compound	system	functional	remark	result
a-InGaZnO$_4$ obtained at a quenching rate of 270 K ps⁻¹	O vacancy holding one H (charge 0; as H on metal; the missing O was bonded to 2 In and 1 Zn; nearest metals In at 2.0 Å, Zn at 2.1 Å, In at 2.6 Å, Ga at 3.2 Å and Ga at 3.3 Å)	DFT (r2SCAN)	not checked against measurements; a learned potential made the glass; it may ionize in a larger cell; this form is never the stable one in HSE06	standard deviation σ of the entire In, Ga and H hyperfine pattern in ESR 639.4 mT; root-mean-square width of the entire electron spin resonance spectrum arising from indium, gallium and hydrogen hyperfine interactions (neglecting the nucleus that broadens it most) 51.5 mT; participation ratio (PR) of the spin density as a fraction of a roughly 170-atom cell 0.035
a-InGaZnO (In:Ga:Zn = 5:1:6)	O vacancy holding one H (charge 0; as H on metal; the missing O was bonded to 2 In and 2 Zn; nearest metals Zn at 1.9 Å, In at 2.0 Å, In at 2.0 Å, Zn at 2.3 Å and Zn at 3.1 Å)	HSE06 on r²SCAN geometries	not checked against measurements; a learned potential made the glass; it may ionize in a larger cell; this form is never the stable one in HSE06	standard deviation σ of the entire In, Ga and H hyperfine pattern in ESR 273.5 mT; root-mean-square width of the entire electron spin resonance spectrum arising from indium, gallium and hydrogen hyperfine interactions (neglecting the nucleus that broadens it most) 36.0 mT; participation ratio (PR) of the spin density as a fraction of a roughly 160-atom cell 0.060